Simulation summary

the gas-phase ion-pair dissociation e⁻ + CBr<sub>2</sub>I<sub>2</sub> → CBr<sub>2</sub>I⁺ + I⁻ + e⁻ was studied in B2GP-PLYP-D3(BJ)//ωB97X-D3(BJ) (remark: not checked against measurements), where its thermodynamic threshold energy at 0 K equals 6.36 eV.
the gas-phase dissociative ionization e⁻ + HNsBu2 → CH3CH2CH(CH3)NHC(CH3)CH2CH3 + H⁺ + 2 e⁻ (parent molecule: di-sec-butylamine) was studied in PBE0-D3(BJ)//ωB97X-D3(BJ), where its thermodynamic threshold energy at 0 K equals 17.25 eV.
Within ωB97M-V//ωB97X-D3(BJ), the gas-phase ion-pair formation e⁻ + CFBr3 → CBr3⁺ + F⁻ + e⁻ (remark: not checked against measurements) is found to have a thermodynamic threshold energy at 0 K of 8.94 eV.
Within B2GP-PLYP-D3(BJ)//ωB97X-D3(BJ), the gas-phase dissociative ionization e⁻ + SnMeI3 → SnI3⁺ + CH3 + 2 e⁻ (remark: not checked against measurements) is found to have a thermodynamic threshold energy at 0 K of 10.19 eV.
the gas-phase ion-pair formation e⁻ + TiCp2 → TiCp⁺ + Cp⁻ + e⁻ was studied in PBE0-D3(BJ)//ωB97X-D3(BJ) (remark: not checked against measurements), where its thermodynamic threshold energy at 0 K equals 8.50 eV.
the gas-phase dissociative ionization e⁻ + InHEt → InH + C2H5⁺ + 2 e⁻ was studied in ωB97M-V//ωB97X-D3(BJ) (remark: not checked against measurements), where its thermodynamic threshold energy at 0 K equals 8.92 eV.
Within PBE0-D3(BJ)//ωB97X-D3(BJ), the gas-phase ion-pair formation e⁻ + Ta(OH)2 → Ta(OH)⁺ + OH⁻ + e⁻ (remark: not checked against measurements; a ground state's spin is unsure) is found to have a thermodynamic threshold energy at 0 K of 10.87 eV.
the gas-phase dissociative electron attachment e⁻ + SiH3(StBu) → SiH3 + StBu⁻ was studied in ωB97M-V//ωB97X-D3(BJ) (remark: not checked against measurements), where its thermodynamic threshold energy at 0 K equals 1.61 eV.